Simulation summary

pair of neutral Ca and Mo atoms in vacuum, lowest electronic state found, the interaction energy over the bare nuclei's repulsion by scalar-relativistic r²SCAN (remark: not checked against measurements) -> screening function at r = 1.2 Å 0.00499, screening function at r = 1.3 Å 0.00351, screening function at r = 1.4 Å 0.00240, screening function at r = 1.5 Å 0.00161, screening function at r = 1.6 Å 0.00107, screening function at r = 1.8 Å 0.000489
pair of neutral Be and B atoms in vacuum, lowest electronic state found, the interaction energy over the bare nuclei's repulsion by scalar-relativistic r²SCAN (remark: not checked against measurements) -> screening function at r = 0.05 Å 0.754, screening function at r = 0.07 Å 0.682, screening function at r = 0.1 Å 0.598, screening function at r = 0.125 Å 0.540, screening function at r = 0.15 Å 0.491, screening function at r = 0.2 Å 0.406
pair of neutral N and S atoms in vacuum, lowest electronic state found, the interaction energy over the bare nuclei's repulsion by scalar-relativistic r²SCAN (remark: not checked against measurements) -> screening function at r = 0.1 Å 0.525, screening function at r = 0.125 Å 0.461, screening function at r = 0.15 Å 0.410, screening function at r = 0.2 Å 0.330, screening function at r = 0.25 Å 0.266, screening function at r = 0.3 Å 0.213
pair of neutral He and Ti atoms in vacuum, lowest electronic state found, the interaction energy over the bare nuclei's repulsion by scalar-relativistic r²SCAN (remark: not checked against measurements; r2SCAN's free Ti atom has a configuration that isn't the lowest in CCSD(T)) -> screening function at r = 1.6 Å 0.00215, screening function at r = 1.8 Å 0.00104, screening function at r = 2 Å 0.000609, screening function at r = 2.2 Å 0.000437, screening function at r = 2.4 Å 0.000343
pair of neutral Cd and Ba atoms in vacuum, lowest electronic state found, the interaction energy over the bare nuclei's repulsion by scalar-relativistic r²SCAN (remark: not checked against measurements) -> screening function at r = 0.8 Å 0.0153, screening function at r = 0.9 Å 0.0108, screening function at r = 1 Å 0.00760, screening function at r = 1.1 Å 0.00536, screening function at r = 1.2 Å 0.00384, screening function at r = 1.3 Å 0.00279
an isolated pair of neutral Tc and Cs atoms, lowest electronic state found, the interaction energy over the bare nuclei's repulsion by scalar-relativistic r²SCAN (remark: not checked against measurements; r2SCAN's free Tc atom has a configuration that isn't the lowest in CCSD(T)) -> screening function at r = 1.8 Å 0.000454, screening function at r = 2 Å 0.000178, screening function at r = 2.2 Å 6.82e-05, screening function at r = 2.4 Å -1.51e-07, screening function at r = 2.6 Å -2.39e-05
an isolated pair of neutral C and W atoms, lowest electronic state found, the interaction energy over the bare nuclei's repulsion by scalar-relativistic r²SCAN (remark: not checked against measurements; lacks spin-orbit coupling, which matters here) -> screening function at r = 1.4 Å -0.000329, screening function at r = 1.5 Å -0.000875
pair of neutral Si and W atoms in vacuum, lowest electronic state found, the interaction energy over the bare nuclei's repulsion by scalar-relativistic r²SCAN (remark: not checked against measurements) -> screening function at r = 0.6 Å 0.0323, screening function at r = 0.7 Å 0.0222, screening function at r = 0.8 Å 0.0157
pair of neutral Br and La atoms in vacuum, lowest electronic state found, the interaction energy over the bare nuclei's repulsion by scalar-relativistic r²SCAN (remark: not checked against measurements; r2SCAN's free La atom has a configuration that isn't the lowest in CCSD(T)) -> screening function at r = 1.8 Å 0.000513, screening function at r = 2 Å 6.6e-05, screening function at r = 2.2 Å -0.000199, screening function at r = 2.4 Å -0.000351
pair of neutral Ca and V atoms in vacuum, lowest electronic state found, the interaction energy over the bare nuclei's repulsion by scalar-relativistic r²SCAN (remark: not checked against measurements) -> screening function at r = 0.2 Å 0.266, screening function at r = 0.25 Å 0.209, screening function at r = 0.3 Å 0.165, screening function at r = 0.35 Å 0.130, screening function at r = 0.4 Å 0.104, screening function at r = 0.45 Å 0.0839
pair of neutral Fe and Ta atoms in vacuum, lowest electronic state found, the interaction energy over the bare nuclei's repulsion by scalar-relativistic r²SCAN (remark: not checked against measurements) -> screening function at r = 0.7 Å 0.0172, screening function at r = 0.8 Å 0.0108, screening function at r = 0.9 Å 0.00686
pair of neutral Se and Ag atoms in vacuum, lowest electronic state found, the interaction energy over the bare nuclei's repulsion by scalar-relativistic r²SCAN (remark: not checked against measurements) -> screening function at r = 1.3 Å 0.00241, screening function at r = 1.4 Å 0.00161, screening function at r = 1.5 Å 0.00104, screening function at r = 1.6 Å 0.000643, screening function at r = 1.8 Å 0.000154, screening function at r = 2 Å -8.76e-05